Ba₉Sc₂Hf₆O₂₃F₂(001) (I4/mmm, tetragonal) by r²SCAN -> E_ads of H₂O (this calculation's functional) -0.60 eV
CuSiO₃ (copper(II) metasilicate) (C2/m, monoclinic), (201̄) facet by r2SCAN+rVV10 -> E_ads of H₂O (this calculation's functional) -0.42 eV